Computed values

InAl4N5 (space group I-4) by GGA-PBEsol -> isotropic shear modulus μ (Hill approximation) 102.6 GPa, Hill Young's modulus EH 260.0 GPa, elastic constant C11 295.7 GPa, elastic constant C12 113.2 GPa, elastic constant C13 147.8 GPa